NH2 adsorbed on hydroxylated bixbyite Y2O3(111) with 3.1 × 10¹⁴ bridging OH per cm², molecular adsorption, coverage 0.52 nm⁻²; r²SCAN+rVV10; shortest adsorbate–surface N–Y distance: 2.49 angstrom; maximum change in N–H bond length upon adsorption: -0.006 angstrom